When BaSrGe [F-43m] is calculated with AM05 (remark: without LO-TO splitting), the maximum zone-center phonon frequency (no LO-TO splitting) is 112 1/cm. When ZnCd4SSe4 [Imm2, orthorhombic] (sheared by +4.5% between the [100] and [010] axes) is calculated with MACE-MPA-0 (machine-learned potential) (remark: without LO-TO splitting), the maximum zone-center phonon frequency (no LO-TO splitting) is 256 1/cm.